r2SCAN run on orthorhombic ordered Sc0.8Al0.2N [Immm] (remark: doubtful) finished: electron effective mass = 0.29 m0
rev-vdW-DF2 run on tetragonal MgGeO2 [P4mm], 3 GPa finished: volumetric change = -12.06 %
PBEsol run on trigonal ordered Ga0.75Al0.25As [P3m1] finished: volume per atom = 23 A^3/atom
PBE run on Hf3SnS8 [P-4m2] finished: unit-cell edge length a = 4.375 Å, unit-cell parameter c = 13.25 Å, ρ_calc = 5.963 g/cm^3, mean distance to the closest neighbouring atom = 2.519 Å
PBEsol run on HfZrVSe6, 2D sheet, in-plane εxx = εyy = +1% finished: mean distance to the closest neighbouring atom = 2.677 Å, height difference Δz between the highest and lowest atoms = 10.60 Å, minimum first-shell distance around Se = 2.586 Å, longest Se bond length in the first coordination shell = 2.974 Å
PBE run on orthorhombic ZrNiGe2 [Pmn21], +1% (001) biaxial strain finished: theoretical electronic band gap = 0.0 eV
SevenNet-l3i5 (machine-learned potential) run on hexagonal AlBN2 [P-6m2] (remark: doubtful: it includes the strain energy of another functional's geometry) finished: formation energy from the elements = -0.4 eV/atom
PBE run on monoclinic ScIn2AlO6 [Cm] finished: formation energy from the elements = -2.3 eV/atom